Computed values

With r²SCAN+rVV10, we obtain for monoclinic U2ScLiO4Cl8 (C2) a density of 3.92 g/cm³, an energy above competing phases of 30 meV/atom and a cohesive energy of 5.00 eV/atom.

Calculations on orthorhombic Ga5Fe2N7 (Imm2) with r2SCAN yield a density of 5.80 g/cm³, an energy above competing phases of 63 meV/atom and a cohesive energy of 4.52 eV/atom.

Calculations on MgWO4 (C2) with PBEsol yield a density of 6.05 g/cm³ and an energy above competing phases of 102 meV/atom. In the lab, MgWO4 (monoclinic, P2/c) shows a density of 6.8 g/cm³.

Calculations on monoclinic In4Na3CsTe8 (Cc) with r²SCAN+rVV10 yield a density of 4.63 g/cm³, an energy above competing phases of 38 meV/atom and a cohesive energy of 2.91 eV/atom.

With r²SCAN+rVV10, we obtain for RuP4O11 (P21/c) a density of 3.32 g/cm³ and a cohesive energy of 5.25 eV/atom.

Calculations on monoclinic Fe16MgSr16Ba7N32 (Pm) with r2SCAN yield a density of 4.60 g/cm³, an energy above competing phases of 44 meV/atom and a cohesive energy of 4.44 eV/atom.

Calculations on trigonal Bi3Hf11Cs (P-3m1) with r2SCAN yield a density of 11.15 g/cm³, an energy above competing phases of 2 meV/atom, a cohesive energy of 5.33 eV/atom and a states at Fermi level of 0.54 per eV per atom.

With r2SCAN, we obtain for orthorhombic AlRu4Ge3 (Pmmm) a density of 10.01 g/cm³, an energy above competing phases of 13 meV/atom, a cohesive energy of 5.43 eV/atom and a states at Fermi level of 0.21 per eV per atom.

Calculations on monoclinic ScBe3Zn3Mg2LiSe10 (Pm) with r2SCAN yield a density of 4.37 g/cm³, an energy above competing phases of 64 meV/atom and a cohesive energy of 3.64 eV/atom.

With r2SCAN, we obtain for alpha-Zn3P2 (P4_2/nmc) a density of 4.69 g/cm³, an energy above competing phases of -73 meV/atom and a cohesive energy of 2.51 eV/atom. Experimentally, Zn3P2 (P42/nmc) has a density of 4.55 g/cm³ (288 to 298 K).

With r2SCAN, we obtain for tetragonal Fe4CaSi2 (P4_2/mnm) (spin polarisation off) a density of 5.85 g/cm³, a cohesive energy of 4.18 eV/atom and a states at Fermi level of 1.571 per eV per atom.

Calculations on Ti2Ru8AlSi5 (P4/mmm) with r2SCAN yield a density of 8.66 g/cm³, an energy above competing phases of 22 meV/atom, a cohesive energy of 6.25 eV/atom and a states at Fermi level of 0.26 per eV per atom.

With r²SCAN+U, we obtain for Fe5O7 (Cm) a density of 5.54 g/cm³ and an energy above competing phases of 126 meV/atom.

Calculations on cubic OsTeS (P2_13) with r2SCAN yield a density of 10.47 g/cm³, an energy above competing phases of 89 meV/atom and a cohesive energy of 4.65 eV/atom.

With r2SCAN, we obtain for rhombohedral Ti2HfScN4 (R-3m) a density of 7.45 g/cm³, an energy above competing phases of 50 meV/atom, a cohesive energy of 6.84 eV/atom and a states at Fermi level of 0.36 per eV per atom.

With r2SCAN, we obtain for rhombohedral Hf5As2N4 (R-3m) a density of 11.07 g/cm³, an energy above competing phases of 166 meV/atom, a cohesive energy of 6.61 eV/atom and a states at Fermi level of 0.23 per eV per atom.